First-principles data

PET-OMat-S+D3(BJ) (machine-learned potential) run on BeZnS2 (beryllium zinc sulfide) (space group Pna21), neutral point defect Cu_i, 32-atom supercell, elemental reference states finished: E_form = 2.57 eV